Simulation summary

- amorphous ternary oxide containing indium and zinc in a mole ratio of 1 to 2, Zn atom (bonded to 3 O; to 4 O without the defect; 1.71 Å from the defect) at an O vacancy (charge 0; the missing O was bonded to 2 In and 2 Zn; nearest metals Zn at 1.7 Å, In at 2.1 Å, In at 2.1 Å, Zn at 2.7 Å and Zn at 3.3 Å): r2SCAN (remark: such values missed their lab check; a learned potential made the glass; it may ionize in a larger cell) nuclear quadrupole coupling constant C_Q of ⁶⁷Zn 20.0 MHz, η (EFG) 0.80
- amorphous ternary oxide containing indium and zinc in a mole ratio of 1 to 5, Zn atom (bonded to 4 O; 2.37 Å from the defect) at interstitial H (charge -1; as a hydroxyl; nearest metals Zn at 2.4 Å, Zn at 2.4 Å, Zn at 2.7 Å, Zn at 2.7 Å and Zn at 3.0 Å): r2SCAN (remark: such values missed their lab check; a learned potential made the glass; it may ionize in a larger cell; metals trap two of the electrons, and in HSE06 such forms are almost never as stable as charge +1; includes a lasting rearrangement of the glass) nuclear quadrupole coupling constant C_Q of ⁶⁷Zn -11.9 MHz, η (EFG) 0.26